First-principles data

[HSEsol] K2SCl4Br2(101) surface (I4/m, tetragonal), 11.3 Å film: ionization energy = 6.74 eV
[DFT (PBEsol)] SrInAlTe4, (100) slab, about 12 Å thick (on the ordered crystal's own axes), with Se for the outermost Te: ionization energy = 5.49 eV